Computed values

CuBTe₂ (Pna2₁, orthorhombic) by HSE06+D3 -> calculated least direct gap 1.90 eV, calculated band gap with spin-orbit coupling 1.54 eV, density 6.61 g/cm³, energy above competing phases 116 meV/atom